Formula & Space group & Case & experimental value & Functional & Computed lowest direct band-gap energy E$_{dir}$ [eV] \\
\hline
PbSnO$_2$ & P4/nmm & -1.6% biaxial strain parallel to (001) & - & HSE06@PBE & 2.660 \\
InAlO3 & R-3c & - & - & GW (G0W0@PBE) & 3.659 \\
YSc$_2$InN$_4$ & P4mm & at a pressure of 7.5 GPa & - & GGA-PBE & 0.396 \\
zinc-blende gallium arsenide & - & +1.5% biaxial strain parallel to (001) & unstrained GaAs (zincblende, F-43m): band gap = 1.43 eV & PBEsol0 & 1.474 \\
Na3AlF6 & Fm-3m & - & - & HSEsol & 8.303 \\
Cd$_5$S$_3$SeTe & Imm2 & at a pressure of 2 GPa & - & HSE06+D3(BJ) & 1.435 \\
Li$_2$CuTeS$_3$I & Cm & +2% biaxial strain parallel to (010) & - & PBE+D3 & 1.168 \\
LaLuF6 & P2/m & +1.6% uniaxial strain along [010] & - & GGA-PBEsol & 6.418 \\
zinc-blende cadmium sulfide & - & [001] axis strained by +3%, remaining dimensions unchanged & unstrained CdS (sphalerite, F-43m): band gap = 2.42 eV (298 K) & GW (G0W0@PBE) & 1.812 \\
elpasolite Cs$_2$KInF$_6$ & - & +3% shear, axes [110] and [001] & - & mBJ & 8.315 \\
SnGeSi$_{14}$ & P$\bar{4}$2m & - & - & GGA-PBEsol & 0.210 \\
Ga$_2$AlAs$_2$Sb & I$\bar{4}$m2 & +0.5% biaxial strain parallel to (001) & - & HSE & 0.930 \\